formula & space group & functional & remark & formation energy [eV/atom] & measured \\
\hline
Nb2MoAu2 & #139 & LAK & - & -0.14 & - \\
Ta4AlGa3B4 & Cm & SCAN & doubtful: it includes the strain energy of another functional's geometry & -0.41 & - \\
Hf2SnPtTe8 & #156 & r²SCAN & doubtful: it includes the strain energy of another functional's geometry & -0.64 & - \\
ordered Hg0.5Zn0.5Se & #156 & vdW-DF3-opt1 & - & -0.37 & - \\
V5Pb & #65 & HSE06 & - & 0.07 & - \\
ordered Cd0.6Zn0.4Te & #119 & LDA & doubtful: it includes the strain energy of another functional's geometry & -0.34 & - \\
ScNiSn & #186 & LDA & doubtful: it includes the strain energy of another functional's geometry & -0.60 & - \\
HfZrS2Te2 & P3m1 & rVV10 & - & -1.23 & - \\
B4Se4Cl3F & #38 & rVV10 & - & -0.68 & - \\
chalcopyrite AgGaTe2 & - & HSE06 & - & -0.40 & formation enthalpy = -140.2 kJ/mol, or -0.3633 eV/atom \\
K3ScNb2O8 & P-3m1 & SCAN+rVV10 & - & -2.92 & - \\
Ca2Rh3Zn & #166 & GGA-PBEsol & - & -0.44 & - \\
TiIrRuGe & #119 & r²SCAN & - & -0.67 & - \\
Mo5Ru & #123 & OFR2 & - & 0.11 & - \\
PtCuGa2 & I-4m2 & SCAN+rVV10 & - & -0.40 & - \\
AuNCO & Cmcm & r2SCAN+D3(BJ) & - & 0.39 & - \\